According to HSE06, Ba15MnP48 (P1) has a calculated energy band gap of 1.86 eV.
According to r2SCAN, rhombohedral N4Ti5 (R-3m, no. 166) has a V/N of 10.5 Å^3/atom.